Calculated properties

PBEsol on HSE06 geometries run on monoclinic ZrO2, zirconium interstitial, charge +1, spin 1/2, about C1 symmetry, nucleus: Zr with 7 O at 2.05 to 2.28 Å, 5.32 Å from the atom with the most spin (remark: not checked against measurements) finished: ⁹¹Zr nuclear quadrupole coupling constant (NQCC) = -26.9 MHz